DFT results

Formula  Symmetry  Case  Method  Remark  Result
C1 N4 V5  #187  -  linear response in PBEsol  -  electron-phonon coupling parameter λel-ph 0.26
B2 Cs1 Hf1 O9 Rb1 W1  #9  -  r2SCAN, of the electrons alone, at long wavelengths  -  Δn 0.021; refractive index n 1.611
Li2 Si3 Th2  #63  -  DFT-HSE06  -  calculated band-gap energy 0.00 eV
Cl4 Cs1 Ga2 Li1 S2  #1  (1 -2 0) surface plane  DFT-r2SCAN  perhaps lowered by a distortion  specific surface energy 0.21 J/m^2